Relaxed structures from a DFT study of the aqueous equilibrium [Hg(NO3)(H2O)5]⁺ ⇌ [Hg(NO3)(OH)(H2O)3] + H2O + H⁺; ligand, in any protonation state: nitrate

They can include metastable forms and fragments. Learned potentials proposed many of the starting structures.

A dissolved species (1 H, 1 Hg, 1 N and 4 O atoms, singlet), relaxed in B3LYP-D4 in a continuum of water:
7
pbc="F F F"
Hg 0.052 -0.816 0.706
O 0.281 -0.258 -1.273
N -0.14 0.961 -1.577
O -0.628 1.652 -0.692
O -0.002 1.299 -2.739
O -0.208 -1.477 2.559
H 0.644 -1.362 3.016

A dissolved species (3 H, 1 Hg, 1 N and 5 O atoms, singlet), relaxed in B3LYP-D4 in a continuum of water:
10
pbc="F F F"
Hg -0.564 0.63 -0.313
O -0.234 -1.029 0.924
N -1.099 -1.199 1.903
O -2.02 -0.397 2.025
O -0.913 -2.163 2.63
O 1.705 -0.298 -1.32
O -1.021 2.237 -1.418
H 2.294 -0.535 -0.585
H 2.162 0.428 -1.774
H -0.308 2.326 -2.073

A dissolved species (5 H, 1 Hg, 1 N and 6 O atoms, singlet), relaxed in B3LYP-D4 in a continuum of water:
13
pbc="F F F"
Hg 0.144 -0.135 1.11
O 0.748 -1.521 -0.388
N 2.029 -1.534 -0.655
O 2.779 -0.803 -0.011
O 2.4 -2.287 -1.547
O 0.414 1.632 -0.86
O -0.261 0.967 2.759
O -2.207 -0.747 0.054
H -0.069 1.29 -1.63
H -0.062 2.442 -0.617
H -1.036 1.507 2.532
H -2.088 -0.831 -0.905
H -2.793 0.019 0.159

A dissolved species (7 H, 1 Hg, 1 N and 7 O atoms, singlet), relaxed in B3LYP-D4 in a continuum of water:
16
pbc="F F F"
Hg -0.421 -0.173 0.578
O -1.376 2.573 0.105
N -0.443 2.491 -0.695
O 0.23 1.378 -0.768
O -0.1 3.403 -1.441
O -1.072 -1.531 1.951
O -1.831 -0.933 -1.637
O 1.646 -1.362 -0.592
O 1.407 1.033 2.177
H -1.804 -2.01 1.529
H -1.24 -0.753 -2.386
H -1.886 -1.901 -1.603
H 1.45 -1.396 -1.542
H 1.635 -2.291 -0.311
H 2.246 1.009 1.69
H 1.559 0.463 2.946

A dissolved species (3 H, 1 Hg, 1 N and 5 O atoms, singlet), relaxed in B3LYP-D4 in a continuum of water:
10
pbc="F F F"
Hg -0.536 0.672 -0.293
O -0.194 -0.964 0.97
N -1.117 -1.189 1.884
O -2.095 -0.451 1.932
O -0.922 -2.138 2.629
O 1.698 -0.292 -1.339
O -0.994 2.271 -1.41
H 2.225 -0.692 -0.629
H 2.237 0.452 -1.653
H -0.302 2.332 -2.09

A dissolved species with 12 outer waters (29 H, 1 Hg, 1 N and 18 O atoms, singlet), relaxed in B3LYP-D4 in a continuum of water:
49
pbc="F F F"
Hg -0.261 -0.765 0.362
O -0.643 -2.742 -0.45
N 0.316 -3.209 -1.194
O 1.345 -2.545 -1.329
O 0.136 -4.303 -1.723
O -0.735 0.108 -2.122
O 0.322 1.055 1.168
O -2.841 -0.249 0.528
H -1.634 -0.288 -2.245
H -0.86 1.04 -1.837
H 0.037 1.728 0.51
H -2.863 0.692 0.292
H -3.03 -0.266 1.504
O 2.932 1.031 1.444
H 3.134 1.36 2.333
H 1.928 1.07 1.357
O 3.988 2.513 -0.598
H 3.643 1.974 0.157
H 4.705 1.982 -0.977
O 2.003 -3.262 2.388
H 2.455 -3.498 3.212
H 2.626 -2.654 1.914
O 3.626 -1.574 0.992
H 3.409 -0.627 1.187
H 4.564 -1.669 1.214
O 1.548 0.278 -3.593
H 0.674 0.12 -3.159
H 1.358 0.312 -4.542
O -0.604 0.637 3.641
H -0.277 1.254 4.311
H -0.26 0.956 2.762
O -3.169 -0.22 3.221
H -2.294 0.165 3.472
H -3.828 0.425 3.517
O -0.407 -2.013 2.658
H -0.333 -1.223 3.229
H 0.484 -2.441 2.652
O -0.414 2.638 -1.022
H 0.439 2.788 -1.515
H -0.902 3.473 -1.063
O 1.903 2.777 -2.394
H 2.66 2.674 -1.768
H 1.846 1.916 -2.87
O -3.152 -1.152 -2.127
H -3.905 -0.675 -2.544
H -3.241 -0.988 -1.166
O -5.25 0.171 -3.399
H -6.089 0.103 -2.916
H -5.092 1.125 -3.473

A dissolved species with 12 outer waters (25 H, 1 Hg, 1 N and 16 O atoms, singlet), relaxed in B3LYP-D4 in a continuum of water:
43
pbc="F F F"
Hg 1.25 -0.519 -0.187
O 2.221 -1.264 -1.973
N 1.506 -1.329 -3.061
O 0.337 -0.953 -3.037
O 2.062 -1.771 -4.064
O 0.798 0.253 1.702
H 1.573 0.825 1.892
O 1.546 -1.933 3.053
H 1.626 -1.79 4.008
H 1.204 -1.076 2.671
O 3.334 1.523 1.783
H 3.285 2.055 0.947
H 3.807 2.072 2.425
O 3.024 2.78 -0.609
H 2.101 2.517 -0.855
H 3.015 3.748 -0.579
O -0.609 -2.195 -0.32
H -1.389 -1.586 -0.305
H -0.612 -2.672 0.545
O 0.539 1.844 -1.176
H -0.166 2.011 -0.513
H 0.098 1.896 -2.063
O 3.661 -1.213 1.206
H 3.691 -0.259 1.437
H 3.096 -1.601 1.904
O -2.787 0.264 -3.041
H -3.668 0.63 -3.205
H -2.764 0.069 -2.069
O -0.4 -3.57 2.052
H -1.185 -3.52 2.618
H 0.286 -3.026 2.515
O -2.603 -0.318 -0.386
H -2.232 0.436 0.133
H -3.451 -0.568 0.05
O -1.284 1.701 0.93
H -0.535 1.205 1.372
H -1.635 2.323 1.583
O -0.734 1.978 -3.576
H -1.519 1.391 -3.42
H -1.102 2.862 -3.719
O -4.991 -1.128 0.744
H -5.545 -0.4 1.068
H -4.85 -1.69 1.523

A dissolved species with 12 outer waters (31 H, 1 Hg, 1 N and 19 O atoms, singlet), relaxed in B3LYP-D4 in a continuum of water:
52
pbc="F F F"
Hg 0.455 -0.143 0.084
O 1.46 -0.841 -1.696
N 2.544 -1.542 -1.498
O 2.871 -1.811 -0.344
O 3.17 -1.894 -2.491
O -0.301 2.189 -0.855
O -0.522 0.203 1.891
O -1.617 -1.476 -0.988
H -1.277 2.106 -0.986
H -0.166 2.662 -0.003
H -0.344 1.144 2.077
H -1.756 -1.049 -1.87
H -2.251 -1.032 -0.377
O 2.497 1.383 0.822
H 3.03 1.471 -0.006
H 2.983 0.787 1.443
O -3.042 -0.035 0.906
H -3.53 -0.739 1.397
H -2.175 0.079 1.377
O -0.417 -3.622 0.164
H -0.855 -2.913 -0.366
H -0.61 -4.447 -0.305
O 3.691 1.662 -1.626
H 4.427 2.29 -1.67
H 2.948 2.1 -2.108
O 1.441 2.71 -2.828
H 1.404 3.625 -3.145
H 0.762 2.637 -2.106
O 1.096 -1.228 3.516
H 0.449 -0.689 2.985
H 0.864 -1.069 4.443
O -2.082 -0.043 -3.272
H -1.181 0.216 -3.582
H -2.399 0.693 -2.709
O -2.96 1.689 -1.217
H -3.152 1.099 -0.449
H -3.619 2.399 -1.185
O -1.726 -3.366 2.566
H -1.735 -4.232 3.002
H -1.25 -3.512 1.71
O 3.54 -0.341 2.67
H 3.99 0.106 3.402
H 2.684 -0.666 3.051
O -4.151 -2.147 2.28
H -4.72 -2.697 1.72
H -3.307 -2.659 2.372
O 0.527 0.412 -4.087
H 0.833 1.301 -3.799
H 0.934 -0.18 -3.427
O 0.488 2.993 1.661
H 0.715 3.866 2.012
H 1.343 2.547 1.443
